With ωB97M-V//r²SCAN+rVV10, we obtain for the reaction O-H* + O-Cu(acac)* → (O)2Cu* + Hacac (later ligand exchange; following O-H* + Cu(acac)2 → O-Cu(acac)* + Hacac; the grafted Cu is bonded to one O and one OH of the surface) on OH-covered a-SiO$_2$ with 4.1 OH nm⁻² (cell cross-section 1.45 nm² parallel to the surface) (remark: r2SCAN+rVV10 missed its lab check on barriers; may be largely strain; one patch of a glass that a learned potential made) an energy barrier of 0.90 eV, a reverse activation barrier measured from the adsorbed final state of 0.06 eV and an overall energy barrier including desorption (largest rise from any state to a later one) of 1.88 eV. Calculations on the reaction CH2CH(CH3)2* → H* + CH2C(CH3)2(g) (β-hydride elimination; the group's β H atom goes to the Ge atom that bore the alkyl) at the two atoms of one dimer (Ge-CH2CH(CH3)2 and Ge-H) on otherwise H-passivated Ge(001)-2×1 surface (cell cross-section 2.56 nm² parallel to the surface) with r²SCAN+rVV10 (remark: not checked against measurements) yield an energy barrier of 2.95 eV and a reverse activation barrier measured from the adsorbed final state of 1.79 eV. With r²SCAN+rVV10, we obtain for the reaction N-H* + LaCp3 → N-La(C5H5)2* + CpH (first ligand exchange) on β-Si$_3$N$_4$(0001) surface with 6.0 NH$_2$/nm² and 6.0 NH/nm² (calculated in a cell of 1.50 square nanometers) (remark: this method missed its lab check on barriers) an activation energy E$_a$ measured from the adsorbed state of 1.59 eV, a relative energy of the TS (separated reactants = 0) of 0.37 eV, an E(TS) − E(adsorbed products) of 0.20 eV and an overall energy barrier including desorption (largest rise from any state to a subsequent one) of 1.92 eV. Calculations on the reaction Si-H* + Sn(iPr)(NMe2)3 → Si-Sn(iPr)(NMe2)2* + HNMe2 (ligand exchange on a hydrogen-ended surface) on Si(100)-(2×1) with a monolayer of hydrogen (one H on every dimerized Si) (calculated in a cell of 1.18 square nanometers) with HSE06-D3(BJ)//r²SCAN+rVV10 with a ωB97M-V cluster correction (remark: not checked against measurements) yield an activation energy E$_a$ measured from the adsorbed state of 0.60 eV, a relative energy of the TS (separated reactants = 0) of -0.15 eV and an E(TS) − E(adsorbed products) of 0.35 eV.